Simulation summary

The reaction O-H* + Hf(NMe2)4 → O-Hf(NMe2)3* + HNMe2 (Hf(NMe2)4 = tetrakis(dimethylamido)hafnium) at a full inhibitor layer of butanethiol (bound by BuSH → C4H9S* + H*; 0.7 per nm²) on dried amorphous SiO2, with strained, exposed Si and 1.4 free OH per nm² (1.45 nm² cell, gas at 10 Pa) was studied in transition-state theory on ωB97M-V//r2SCAN+rVV10 (remark: not checked against measurements; from a constrained structure, not a true saddle; one patch of a glass that a learned potential made; the slab has a lower form; with estimated vibrations), where its Arrhenius parameter Ea for the rate constant from the adsorbed state at 250 °C equals 1.23 eV, its log10(k/s⁻¹) from the adsorbed state at 250 °C equals 1.2, its log10 of the back-reaction rate constant in s⁻¹ at 250 °C equals 0.2 and its log10 of the reaction probability per surface collision at 250 °C equals -2.8.
Within transition-state theory on optB88-vdW//r2SCAN+rVV10, the reaction N-H* + Hf(OtBu)4 → N-Hf(OtBu)3* + tBuOH (Hf(OtBu)4 = tetrakis(tert-butoxo)hafnium) on amorphous Si3N4 with 4.3 NH2 and 4.3 NH per nm² (2.33 nm² cell, gas at 10 Pa) (remark: r2SCAN+rVV10 missed its lab check on sticking probabilities; its edge-sharing tetrahedra may be unusually reactive; one patch of a glass that a learned potential made; the slab has a lower form) is found to have an Arrhenius parameter Ea for the rate constant from the adsorbed state at 250 °C of 0.42 eV, a log10(k/s⁻¹) from the adsorbed state at 250 °C of 9.2, a log10 of the back-reaction rate constant in s⁻¹ at 250 °C of 9.7 and a log10 of the reaction probability per surface collision at 250 °C of -0.3.
Within transition-state theory on rev-vdW-DF2//r2SCAN+rVV10, the reaction O-H* + MoCl5 → O-MoCl4* + HCl at a full inhibitor layer of butanoic acid (bound by nPrCOOH + OH* → C4H7O2* + H2O; 4.5 per nm²), less one molecule per cell, on amorphous Al2O3 with 7.2 OH per nm² (1.11 nm² cell, gas at 10 Pa) (remark: not checked against measurements; an unconfirmed saddle; one patch of a glass that a learned potential made; the reference layer relaxed to a lower form; the slab has a lower form; with estimated vibrations) is found to have an Arrhenius parameter Ea for the rate constant from the adsorbed state at 400 °C of 1.94 eV, a log10(k/s⁻¹) from the adsorbed state at 400 °C of -1.3 and a log10 of the reaction probability per surface collision at 400 °C of -9.5.
The reaction Ru(tmm)(CO)3 → C7H5O3Ru* + H* (by C-H scission; Ru(tmm)(CO)3 = tricarbonyl(trimethylenemethane)ruthenium) at a full inhibitor layer of butylphosphonic acid (bound by BuPO3H2 → PC4H10O3* + ½ H2; 5.4 per nm²), less one molecule per cell, on clean (110) surface of tungsten (cell footprint 1.48 nm², gas pressure set to 10 Pa) was studied in transition-state theory on r2SCAN+rVV10 (remark: not checked against measurements; an unconfirmed saddle; the reference layer relaxed to a lower form; with estimated vibrations), where its Arrhenius parameter Ea for the rate constant from the adsorbed state at 250 °C equals 1.54 eV, its base-10 logarithm of the Arrhenius A factor for reaction from the adsorbed precursor state in s⁻¹ at 250 °C equals 10.3, its log10(k/s⁻¹) from the adsorbed state at 250 °C equals -4.5, its log10 of the back-reaction rate constant in s⁻¹ at 250 °C equals 10.9 and its log10 of the reaction probability per surface collision at 250 °C equals -18.6.
Within transition-state theory on rev-vdW-DF2//r2SCAN+rVV10, the reaction O-H* + Ti(NMe2)4 → O-Ti(NMe2)3* + HNMe2 (Ti(NMe2)4 = tetrakis(dimethylamido)titanium) on amorphous HfO2 with 6.7 OH/nm² (cell footprint 1.19 nm², gas pressure set to 10 Pa) (remark: this method missed its lab check on sticking probabilities; includes a rearrangement of the surface; one patch of a glass that a learned potential made; other bonds change too) is found to have an Arrhenius parameter Ea for the rate constant from the adsorbed state at 250 °C of 0.03 eV and a log10(k/s⁻¹) from the adsorbed state at 250 °C of 12.2.
The reaction Ru(tmm)(CO)3 → C7H5O3Ru* + H* (by C-H scission; Ru(tmm)(CO)3 = tricarbonyl(trimethylenemethane)ruthenium) at a full inhibitor layer of CF3COOH (bound by CF3COOH → C2O2F3* + ½ H2; 6.3 per nm²), less one molecule per cell, on clean (0001) surface of ruthenium (cell footprint 1.57 nm², gas pressure set to 10 Pa) was studied in transition-state theory on r2SCAN+rVV10 (remark: not checked against measurements; from a constrained structure, not a true saddle; the inhibitors move aside, over an unknown barrier; the top may be a constrained point on the way into the layer; with estimated vibrations), where its Arrhenius parameter Ea for the rate constant from the adsorbed state at 250 °C equals 1.96 eV, its base-10 logarithm of the Arrhenius A factor for reaction from the adsorbed precursor state in s⁻¹ at 250 °C equals 12.1, its log10(k/s⁻¹) from the adsorbed state at 250 °C equals -6.8, its log10 of the back-reaction rate constant in s⁻¹ at 250 °C equals -4.7 and its log10 of the reaction probability per surface collision at 250 °C equals -22.0.